First-principles data

With PBEsol (partly with r2SCAN force constants) + T-matrix and Boltzmann transport, we obtain for the As_{O} defect in α-BeO (neutral defect, S = 1/2, concentration 1 × 10²⁰ cm⁻³, directionally averaged) (remark: the same calculation in r2SCAN missed its lab check; leaves out scattering by the defect's spin or reorientation; from a small supercell, whose images affect the defect strongly; rough, as an atom is too loosely held to be harmonic) a lattice thermal conductivity at 200 K of 105 W/(m K), a lattice thermal conductivity at 400 K of 95.9 W/(m K) and a lattice thermal conductivity at 600 K of 76.4 W/(m K).
With HSE06 (partly with r2SCAN force constants) + T-matrix and Boltzmann transport, we obtain for the As_{O} defect in alpha-Al2O3 (R-3c) (neutral defect, S = 1/2, concentration 1 × 10²⁰ cm⁻³, directionally averaged) (remark: the same calculation in r2SCAN missed its lab check; leaves out scattering by the defect's spin or reorientation) a lattice thermal conductivity at 200 K of 38.2 W/(m K), a lattice thermal conductivity at 400 K of 19.0 W/(m K) and a lattice thermal conductivity at 600 K of 13.4 W/(m K).
Calculations on the W_{In} defect in zinc-blende InAs (charge state +1, 2 unpaired electrons, free-carrier scattering neglected, defect concentration 1 × 10²⁰ cm⁻³) with PBEsol (partly with r2SCAN force constants) + T-matrix and Boltzmann transport (remark: the same calculation in r2SCAN missed its lab check on dopants that give free carriers; the defect's scattering is probably a little low; leaves out scattering by the defect's spin or reorientation; the host's gap nearly or wholly closes in this functional) yield a lattice thermal conductivity at 200 K of 20.6 W/(m K), a lattice thermal conductivity at 400 K of 10.6 W/(m K) and a lattice thermal conductivity at 600 K of 6.89 W/(m K).
Calculations on the B_{i} defect in zinc-blende GaP (defect charge +1, concentration 1e20 cm⁻³, carrier-phonon scattering not included) with HSE06 (partly with r2SCAN force constants) + T-matrix and Boltzmann transport (remark: the same calculation in r2SCAN missed its lab check on dopants that give free carriers; the defect's scattering is probably a little low; from a small supercell, whose images affect the defect strongly) yield a lattice thermal conductivity at 200 K of 42.2 W/(m K), a lattice thermal conductivity at 400 K of 24.5 W/(m K) and a lattice thermal conductivity at 600 K of 17.9 W/(m K).
Calculations on the Sb_{Mg} defect in rock-salt MgO (defect charge -1, concentration 1e20 cm⁻³, carrier-phonon scattering not included) with r2SCAN + T-matrix and Boltzmann transport (remark: this method missed its lab check on dopants that give free carriers; the defect's scattering is probably a little low; may not be converged in the phonon mesh) yield a lattice thermal conductivity at 200 K of 28.1 W/(m K), a lattice thermal conductivity at 400 K of 20.8 W/(m K) and a lattice thermal conductivity at 600 K of 15.4 W/(m K).